According to GGA-PBEsol, pseudomorphic ruthenium on a bare TiN (111) surface terminated by titanium (remark: the same calculation in r2SCAN+rVV10 missed its lab check on wetting; the slab's magnetism may be an artefact) has an incremental formation energy per atom of layer 1 vs. unstrained bulk metal (negative values indicate wetting) of 0.00 eV, an incremental formation energy per atom of layer 2 vs. unstrained bulk metal of 0.88 eV, an incremental formation energy per atom of layer 3 vs. unstrained bulk metal of 0.43 eV, a change in surface energy on adding the first monolayer, relative to the bulk metal of 0.00 J m⁻² and a cohesive energy per atom of the first monolayer on the substrate, including film–substrate bonding, vs. free atoms (positive = bound) of 7.77 eV.

According to RPBE, pseudomorphic Au on Zn(0001) (remark: the same calculation in r2SCAN+rVV10 missed its lab check on wetting) has an incremental formation energy per atom of layer 1 vs. unstrained bulk metal (negative values indicate wetting) of 0.10 eV, a change in surface energy on adding the first monolayer, relative to the bulk metal of 0.25 J m⁻², a cohesive energy per atom of the first monolayer on the substrate, including film–substrate bonding, vs. free atoms (positive = bound) of 2.36 eV and an overlayer-to-subsurface energy difference per atom, E_sub − E_surf, for the first ML capped by one substrate layer of 0.01 eV.

According to RPBE, a coherent epitaxial Ir film on Pt(110) (remark: the same calculation in r2SCAN+rVV10 missed its lab check on wetting) has an incremental formation energy per atom of layer 1 vs. unstrained bulk metal (negative values indicate wetting) of 0.68 eV, an incremental formation energy per atom of layer 2 vs. unstrained bulk metal of 0.05 eV, an incremental formation energy per atom of layer 3 vs. unstrained bulk metal of 0.14 eV, a change in surface energy on adding the first monolayer, relative to the bulk metal of 0.97 J m⁻², a cohesive energy per atom of the first monolayer on the substrate, including film–substrate bonding, vs. free atoms (positive = bound) of 5.85 eV and an overlayer-to-subsurface energy difference per atom, E_sub − E_surf, for the first ML capped by one substrate layer of -0.38 eV.

According to RPBE, a coherent epitaxial Cu film on Zn(0001) (remark: the same calculation in r2SCAN+rVV10 missed its lab check on wetting) has an incremental formation energy per atom of layer 1 vs. unstrained bulk metal (negative values indicate wetting) of 0.34 eV, an incremental formation energy per atom of layer 2 vs. unstrained bulk metal of 0.00 eV, an incremental formation energy per atom of layer 3 vs. unstrained bulk metal of 0.01 eV, a change in surface energy on adding the first monolayer, relative to the bulk metal of 0.87 J m⁻², a cohesive energy per atom of the first monolayer on the substrate, including film–substrate bonding, vs. free atoms (positive = bound) of 2.70 eV and an overlayer-to-subsurface energy difference per atom, E_sub − E_surf, for the first ML capped by one substrate layer of -0.36 eV.